Relaxed structures from a DFT study of the reaction GaCl3(g) → GaCl2* + Cl* (dissociative adsorption; GaCl2 goes to the As atom and Cl to the In atom) at two bonded surface atoms (bare In and bare As) on clean InAs(110)

They can include metastable forms and reference structures, such as a clean host or a free molecule. Learned potentials proposed many of the starting structures, and made any amorphous part.

A slab (As30Cl3GaH12In30), relaxed in r2SCAN+rVV10 with the first 24 atoms held:
76
Lattice="12.9031 0 0 0 12.1652 0 0 0 27.5" pbc="T T F"
H 0 1.01 6
H 4.301 1.01 6
H 8.602 1.01 6
H 0 7.093 6
H 4.301 7.093 6
H 8.602 7.093 6
H 2.151 3.679 6.18
H 6.452 3.679 6.18
H 10.753 3.679 6.18
H 2.151 9.761 6.18
H 6.452 9.761 6.18
H 10.753 9.761 6.18
In 0 0 7.429
In 4.301 0 7.429
In 8.602 0 7.429
As 2.151 4.562 7.429
As 6.452 4.562 7.429
As 10.753 4.562 7.429
In 0 6.083 7.429
In 4.301 6.083 7.429
In 8.602 6.083 7.429
As 2.151 10.645 7.429
As 6.452 10.645 7.429
As 10.753 10.645 7.429
In 6.45 2.936 9.512
In 10.755 2.946 9.537
In 2.152 2.951 9.541
In 2.143 9.039 9.541
In 6.448 9.036 9.542
In 10.761 9.038 9.541
As 0.004 1.422 9.614
As 4.298 1.418 9.609
As 8.604 1.422 9.605
As 0.001 7.507 9.607
As 4.295 7.518 9.601
As 8.606 7.52 9.599
As 2.138 4.437 11.738
As 10.766 4.433 11.733
As 6.451 4.475 11.66
In -0.001 5.996 11.74
In 4.277 5.977 11.711
In 8.628 5.972 11.701
As 2.14 10.504 11.738
As 6.453 10.503 11.737
As 10.766 10.508 11.737
In 4.291 12.024 11.715
In 8.614 12.026 11.707
In 0.003 12.058 11.738
In 6.453 2.861 13.741
As 4.287 1.398 13.837
As 8.615 1.393 13.835
As 4.301 7.542 13.85
As 8.602 7.543 13.84
As 0 1.427 13.894
In 10.741 2.942 13.947
As 12.902 7.559 13.881
In 2.158 2.946 13.953
In 2.159 9.105 14.018
In 6.452 9.099 14.013
In 10.74 9.108 14.015
In 0.005 5.571 15.546
In 8.817 5.621 15.547
In 4.104 5.611 15.553
In 0.001 11.633 15.631
In 4.363 11.782 15.766
In 8.543 11.782 15.769
As 6.459 4.443 15.898
As 2.099 4.203 16.317
As 10.811 4.204 16.312
As 6.453 10.314 16.314
As 2.186 10.395 16.321
As 10.72 10.394 16.321
Cl 4.644 1.505 17.713
Cl 8.264 1.503 17.71
Ga 6.453 2.87 17.731
Cl 6.453 3.831 19.65
